Calculated properties

Compound  Symmetry  Theory  Volume per atom [A^3/atom]
cubic ZnZrIrNi  F-43m, #216  r2SCAN-L  15